Computed values

With SevenNet-0+D3(BJ) (machine-learned potential), we obtain for GeSi3O8 [P3] a V/N of 16 Å3/atom.
With PBE, we obtain for trigonal Nb2TaN3 [P-3m1, no. 164] (at p = 5 GPa) a V/N of 11 Å3/atom.
With PET-MAD-S 1.6 (machine-learned potential), we obtain for tetragonal InBSb2 [P-4m2, no. 115] a V/N of 26 Å3/atom.
With PBEsol, we obtain for rhombohedral HfLa2BaO6 [R32, no. 155] a V/N of 17 Å3/atom.